First-principles data

NiTiO3 (R-3), R-3 order with 62% unlike pairs by PBEsol (remark: not the ground state) → V/N 10 Å3/atom